[DD-RSH-CAM] alpha-trisilicon tetranitride [P31c], Mg-on-Si substitution, substitutional on Wyckoff letter c (multiplicity 6), nitrogen coordination number 4, mean neighbour distance 1.73 Å: (0/-) charge transition level above the VBM = 1.46 eV, (0/-) charge transition level below the CBM = 5.79 eV, (-/2-) charge transition level above the VBM = 2.23 eV, (-/2-) charge transition level below the CBM = 5.02 eV
[r2SCAN+rVV10] borosilicate glass with four B to 15 Si (modelled as Si30B8O72), reaction Si-O + HF → Si-F + H-O of one molecule with one Si-O bond, at one 1.61 Å bond picked as typical, with the attacked Si bonded to 4 O, and the leaving O to 2 Si at an angle of 148° to the bond (remark: barely checked against measurements; the glass is a bond-switching model; probably about 0.2 eV too low, to judge by coupled cluster on molecules): energy of the activated complex relative to the free gas and the bare glass = 0.94 eV, E_act with respect to the molecule's most favorable state next to the bond = 1.38 eV